1. TiOCl3 (space group #4): r2SCAN+rVV10 mean Bader basin volume (Ti) 8.1 Å³, mean Bader basin volume (O) 13.6 Å³, mean Bader basin volume (Cl) 31.4 Å³
2. SrNiPdSb2 (space group #129): DFT (r2SCAN) mean Bader basin volume (Sr) 19.2 Å³, mean Bader basin volume (Ni) 16.5 Å³, mean Bader basin volume (Pd) 22.8 Å³, mean Bader basin volume (Sb) 26.3 Å³
3. Na2UO2Cl4 (space group C2/m): r2SCAN+rVV10 mean Bader basin volume (Na) 9.8 Å³, mean Bader basin volume (U) 16.1 Å³, mean Bader basin volume (O) 19.1 Å³, mean Bader basin volume (Cl) 35.4 Å³
4. Cs2Rb4ZnFeO5 (space group #8): r2SCAN+U mean Bader basin volume (Cs) 36.3 Å³, mean Bader basin volume (Rb) 25.7 Å³, mean Bader basin volume (Zn) 15.1 Å³, mean Bader basin volume (Fe) 17.0 Å³, mean Bader basin volume (O) 18.6 Å³
5. CaPdAgIn (space group #216): DFT (r2SCAN) mean Bader basin volume (Ca) 12.6 Å³, mean Bader basin volume (Pd) 23.9 Å³, mean Bader basin volume (Ag) 22.4 Å³, mean Bader basin volume (In) 21.8 Å³
6. HfAg2Zn3 (space group P6/mmm): DFT (r2SCAN) mean Bader basin volume (Hf) 17.4 Å³, mean Bader basin volume (Ag) 18.6 Å³, mean Bader basin volume (Zn) 14.9 Å³
7. C6H6Li2O6 (space group #12): r2SCAN+rVV10 mean Bader basin volume (Li) 3.1 Å³, mean Bader basin volume (H) 3.6 Å³, mean Bader basin volume (C) 7.8 Å³, mean Bader basin volume (O) 16.5 Å³
8. RaSbO2At (space group #63): r2SCAN+rVV10 mean Bader basin volume (Ra) 29.8 Å³, mean Bader basin volume (Sb) 22.2 Å³, mean Bader basin volume (O) 15.5 Å³, mean Bader basin volume (At) 50.0 Å³